Formula	Symmetry	System	Functional	Remark	Result
gas-phase dissociation InCl2(NEtMe) → InCl(NEtMe) + Cl	-	-	ωB97M-V//ωB97X-D3(BJ)	not checked against measurements	BDE(0 K) 3.74 eV
the reaction CHCH2OH* → CCH2OH* + H* on Ru(0001)	-	-	harmonic transition-state theory on rev-vdW-DF2	this method missed its lab check on barriers	log10 of the forward rate constant in s⁻¹ at 200 °C 12.3; log10 of the forward rate constant in s⁻¹ at 300 °C 12.5; log10 of the forward rate constant in s⁻¹ at 400 °C 12.7; common logarithm of the rate constant of the back reaction in s⁻¹ per site, at 300 °C and unit coverages 7.6
self-trapped-hole peroxide state (q = +2) in a-In-Ga-Zn-O with In:Ga:Zn = 1:2:1	-	within a few Å of an O site at E_V, initial d(O–Zn) = 1.89, 1.92, 1.94 Å	r²SCAN	a learned potential made the glass; not checked against measurements, and a related check on crystals missed; a single hole may be bound too weakly; one site in one model; includes a lasting rearrangement of the glass; the holes would rather be in the valence band	(2+/1+) CTL below the CBM 1.80 eV; (2+/1+) CTL above the VBM -0.13 eV
tantalum(III) nitride	P-6m2	randomly distributed O_N substitutional defects, c = 11.8/100 per lattice site, or 24% relative to N sites only	PBEsol	-	electronic density of states at the Fermi energy, N(E_F) 0.36 states/(eV atom)
elemental silicon-I	-	Sc substitutional (ScSi), total magnetic moment 0 μB for q = +1 and 1 μB for q = 0, metastable configuration at q = 0	DD-r²SCAN	it has rearranged away from the named sites	mass-weighted displacement ΔQ between charge states +1 and 0 1.06 amu^½ Å; largest single-atom relaxation between charge states +1 and 0 0.09 angstrom
Pt (111), bare	-	reaction MoCl5 → MoCl5* (between the inhibitors) at a full inhibitor layer of trimethoxy(propyl)silane (bound by Si(nPr)(OMe)3 → SiC6H15O3* + ½ H2; 1.8 per nm²), 1.67 nm² periodic slab model	optB88-vdW//r²SCAN+rVV10	not checked against measurements; its electronic state is in doubt; the inhibitors move aside, over an unknown barrier	reaction energy from the separated reactants to the adsorbed products -1.38 eV
interstitial O2 molecule in a-InGaZnO of composition In:Ga:Zn = 3:1:2	-	relative to O2 gas with E_F at the conduction band minimum, for a void-adjacent site whose q = 0 configuration is triplet O2 with neither O metal-bound	r²SCAN	a learned potential made the glass; not checked against measurements, and a related check on crystals missed; without dispersion; one site in one model	formation energy of the defect in the 0 charge state 1.19 eV
reaction Rh(acac)3(g) + 69/2 H2O2(g) → Rh(s) + 15 CO2(g) + 45 H2O(g)	-	acac: acetylacetonate	rev-vdW-DF2	this method missed its lab check, putting depositions too far uphill	ΔE_elec of reaction -105.66 eV; thermodynamic driving force as ΔG of reaction at 200 °C, each gas at 1 bar -122.60 eV; thermodynamic driving force as ΔG of reaction at 300 °C, each gas at 1 bar -125.92 eV; thermodynamic driving force as ΔG of reaction at 400 °C, each gas at 1 bar -129.17 eV
Mo(321) surface reaction step MoO2I2(s) + BH2(s) → MoO2I(s) + BH2I(s), with (s) denoting an adsorbed surface species	-	-	optB88-vdW//rev-vdW-DF2	this method puts whole depositions too far uphill	energy of reaction with all species adsorbed separately 1.14 eV
gas-phase reaction Zr(NHiPr)(NMe2)3 → Zr(NMe2)3 + NHiPr	-	-	CCSD(T)//PBE0-D3(BJ)	not checked against measurements	bond-breaking enthalpy at 298 K 398.0 kJ/mol
gaseous Ni(O2CH)	-	name: (formato)nickel	CCSD(T)//ωB97X-D3(BJ)	not checked against measurements; a ground state's spin is unsure	adiabatic EA 0.60 eV; vertical detachment energy of the anion 1.13 eV
the Si vacancy on Si/Zr-terminated C49 ZrSi2(001)	-	ideal cut	RPBE + transition-state theory with r²SCAN vibrations	the same calculation in r2SCAN missed its lab check on pure metals' adatoms; this ideal face wouldn't be stable in equilibrium	lg D_defect (D in cm²/s, 300 °C, along [100]) -9.7; log10 [δ_sD_s (cm³/s)] along [100], 100 °C, stoichiometric compound -33.3; log10 [δ_sD_s (cm³/s)] along [100], 300 °C, stoichiometric compound -25.1; log10 [δ_sD_s (cm³/s)] along [100], 400 °C, stoichiometric compound -22.9
BF3 adsorbed on Ir(211)	-	-	r²SCAN+rVV10//rev-vdW-DF2	the same calculation in rev-vdW-DF2 missed its lab check	surface binding energy of the adsorbate, E_b (negative if bound) -0.37 eV; formation energy (gas-phase references: HF, BH3, H2) -4.67 eV
amorphous InGaZnO4	-	Ga atom (bonded to 4 O; 2.21 Å from the defect) at an O vacancy holding one H (charge -1; as H on metal; the missing O was bonded to 3 In and 1 Ga; nearest metals Ga at 1.5 Å, Zn at 1.9 Å, Ga at 2.2 Å, Zn at 3.2 Å and Ga at 3.3 Å)	HSE06 on r²SCAN geometries	such values missed their lab check; a learned potential made the glass; metals trap two of the electrons, and in HSE06 such forms are almost never as stable as charge +1	⁷¹Ga QCC (C_Q) 25.3 MHz
monoclinic ZrO2	P21/c	atom: O with 3 Zr at 2.05 to 2.16 Å	r²SCAN ΔSCF	such values missed their lab check	O 1s BE shift referenced to the mean over O sites in the pristine host -0.22 eV
TiBr3 on Si-terminated TiSi(210) (b < c < a setting)	-	-	RPBE//rev-vdW-DF2	the same calculation in rev-vdW-DF2 missed its lab check on binding energies	free energy of adsorption with harmonic vibrational contributions at 200 °C and 10 Pa -0.44 eV; free energy of adsorption with harmonic vibrational contributions at 300 °C and 10 Pa -0.16 eV; free energy of adsorption with harmonic vibrational contributions at 400 °C and 10 Pa 0.12 eV
CH2CHCHC adsorbed on Si-terminated CoSi2(111)	-	-	optB88-vdW//rev-vdW-DF2	the same calculation in rev-vdW-DF2 missed its lab check	E_f (vs. CH4(g), H2(g)) 4.79 eV
α-cristobalite SiO2(101) with 4.9 single silanols per nm²	-	surface O atom (bonded to Si, and to Ta of the adsorbate; 0.3 Å below the adsorbate-free surface's top heavy atom) beside the adsorbed product of the step O-TaCl4* + BEt3 → O-TaEtCl3* + BEt2Cl (earlier: TaCl5 binds at O-H and loses Cl as HCl), coverage 0.61 per nm²	r²SCAN ΔSCF on r²SCAN+rVV10 geometries	its lab check passed, but had no case like this; the product may have lower forms	O 1s core ionization energy (relative to the vacuum level of the surface with no adsorbate, calibrated using one experimental peak) 537.69 eV; O 1s binding energy shift relative to the substrate peak -0.28 eV; initial-state contribution to the O 1s core-level shift relative to the substrate peak 0.69 eV; O 1s final-state shift vs. the substrate line -0.97 eV
rutile-phase TiO2 containing 1 Ba and 2 Ta in place of Ti atoms per 16 formula units	-	most stable ordering identified (P1), optimized at zero stress, undistorted rutile axes labeled so that a ≤ b	PBEsol on r²SCAN+rVV10 geometries	not checked against measurements; the rutile cell is partly reconstructed; the rutile cell can't hold a distortion that may lower it	a-axis Born effective charge averaged over the Ti atoms 5.72 e; mean Born effective charge Z*_bb of Ti 5.87 e; mean Born effective charge Z*_cc of Ti 6.93 e; a-axis Born effective charge averaged over the Ta atoms 7.16 e; mean Born effective charge Z*_bb of Ta 7.07 e; mean Born effective charge Z*_cc of Ta 8.36 e
gas-phase protolysis Ru(C2H5)Cp(CO)2 + HCOOH → Ru(HCOO)Cp(CO)2 + C2H6	-	-	ωB97X-D3(BJ)	-	reacting Ru-C bond length in reactant 1 2.13 angstrom; Mayer bond order of the reacting Ru-C bond in the first reactant 0.91; first reactant's Hirshfeld charge on ruthenium 0.33 e; separation between the H and O atoms of the second reactant's reacting bond 0.97 angstrom; Mayer bond order (MBO) of the reactive H–O bond in the second reactant 0.95
amorphous Si3N4 with 4.3 NH2 and 4.3 NH per nm²	-	reaction Mo(cht)(CO)3 → Mo(cht)(CO)2* + CO (Mo(cht)(CO)3 = tricarbonyl(cycloheptatriene)molybdenum), 1.16 nm² cell	HSE06-D3(BJ)//r²SCAN+rVV10	r2SCAN+rVV10 missed its lab check on barriers; its edge-sharing tetrahedra may be unusually reactive; one patch of a glass that a learned potential made; the slab has a lower form	E_a from the adsorbed state 1.52 eV; apparent activation energy relative to the separated reactants 0.49 eV
oxygen vacancy in an O-excess (1.8 nm⁻²) stack of amorphous SiO2 between W(110) electrodes	-	in a-SiO2, 3.8 Å from the outermost atomic plane of the electrode at interface 2, coordinated by 2 Si, 8.8×10¹³ cm⁻²	LAK	one site in one model	defect-to-electrode electron transfer (Bader charge analysis) 0.03
MoO2Cl2* → MoOCl2* + O* on Si-terminated tetragonal MoSi2(112) with 16.9 preadsorbed Si atoms/nm²	-	periodic surface cell of 1.24 square nanometres	harmonic transition-state theory on RPBE//rev-vdW-DF2	the surface itself rearranges; the layer rearranges into a lower form than its reference; the layer has a lower arrangement that the search missed; the saddle has no imaginary mode on a rigid slab; counts from the reactant's rearranged layer; the top may be too high, as its layer is in a higher form than the reactant's; the saddle is mainly another motion than the bond's breaking; may be too fast, as any rise to the separated fragments isn't counted; further bonds break past the saddle	log10 of the forward rate constant in s⁻¹ at 200 °C 5.7; log10 of the forward rate constant in s⁻¹ at 300 °C 6.6; log10 of the forward rate constant in s⁻¹ at 400 °C 7.3
free pair of neutral magnesium and bromine atoms	-	lowest-energy electronic solution found, head-on encounter, energy as E_CM	scalar-relativistic LDA	not checked against measurements	minimum approach distance at an energy of 3000 eV 0.3116 angstrom
A-type lanthanum sesquioxide	-	vanadium replacing La	r²SCAN with HSE06 band edges	a further charge may be stable; this method missed its lab check	q_max (stable charge states) 2 e
AlN(10-10), with one OH on each top Al and one H on each top N	-	etch step *Al + *OH + HBr(g) → *Al-Br + H2O(g) (HBr turning OH into H2O), 0.93 nm² cell	HSE06-D3(BJ)//r²SCAN+rVV10	the saddle covers only a later part of the step; the surface is metastable, as it has a lower form	calculated E_g of the thin slab at the TS, surface states included 5.82 eV
a-In–Ga–Zn–O with cation ratio In:Ga:Zn = 5:1:6	-	Zn atom (with a share of the trapped electrons; neighbours O at 2.00, 2.24 and 2.26 Å; H at 1.67 Å; nearest metal Zn at 2.46 Å; 1.67 Å from the defect) at an O vacancy holding one H (charge -1; as H on metal; the missing O was bonded to 1 In and 3 Zn; nearest metals Zn at 1.6 Å, Zn at 1.8 Å, In at 2.0 Å, Zn at 2.2 Å and Zn at 3.1 Å)	HSE06 ΔSCF on r²SCAN geometries	not checked against measurements; a learned potential made the glass; it may ionize in a larger cell; metals trap two of the electrons, and in HSE06 such forms are almost never as stable as charge +1; without the cell's charged background, about 0.2 eV higher per unit of positive charge	Zn 2p core-level binding energy shift relative to the Zn average in the defect-free film -0.46 eV
gas-phase TaF(OH) fragmentation yielding TaF and OH	-	-	r²SCAN-D4//ωB97X-D3(BJ)	not checked against measurements; a ground state's spin is unsure	BDE(0 K) 5.81 eV
amorphous InGaO_x (In/Ga = 3/1)	-	O atom (bonded to 4 In at 2.13 to 2.18 Å), defect-free quenched configuration #1	LAK on r²SCAN geometries	such values missed their lab check; a learned potential made the glass; the sign means little, as η is near 1	C_Q(¹⁷O) -1.93 MHz
Cu	Fm-3m	W-B pair (W on Cu's site and interstitial B), 108-site supercell	r²SCAN	not checked against measurements; the lone B has another site of nearly the same energy	binding energy E_b in the most energetically favorable arrangement identified (positive values indicate attraction) 0.578 eV
aqueous cleavage of the In-O bond of In(OH)2(H2O)-OGa(OH)2(H2O) (a cluster model of an oxide of In, Ga, Zn or Sn, such as IGZO or ITO) by F⁻	-	3 additional explicit waters, etchant concentration 1 mol/L, via initial coordination of the entering group to the metal	ωB97M-V/SMD//B3LYP-D4	this method missed its lab check; includes the metal's uptake of water; the metal may hold too few waters; forms with a further bridge, which can be much lower, were left out	E_el(reactant complex) − E_el(separated reactants) -109.4 kJ/mol; electronic energy of the In–F bond-forming first transition state with respect to the separated reactants -81.4 kJ/mol; electronic energy of the uncleaved intermediate with a new non-water group attached to the metal, relative to the sum of the isolated reactant energies -127.0 kJ/mol; electronic energy of the indium–oxygen bond cleavage transition state (TS2) referenced to the infinitely separated reactants -99.5 kJ/mol; E_elec(PC) rel. to isolated reactants -106.0 kJ/mol
aqueous conversion of [VO(H2O2)(O2)(H2O)3]⁺ (distorted pentagonal bipyramidal, singlet, ligand bound by 2 O and 1 OH, protonated at O and coordinated O) to [VO(H2O2)(O2)(H2O)2]⁺ (pentagonal pyramidal, singlet, ligand bound by 2 O and 1 OH, protonated at O and coordinated O)	-	balanced by liquid water; ligand, in any protonation state: peroxide	LC-ωPBE-D3(BJ)/SMD//B3LYP-D4 with no outer waters	not checked against measurements	standard ΔG at 25 °C 5.3 kJ/mol